DFT results

compound	space group	case	theory	substitutional energy [eV]
SrPbCdO2Cl2	Cm, No. 8	I dopant on a Cl site (next to 2 Cd and 2 Sr), 1/8 substitution	r²SCAN	1.17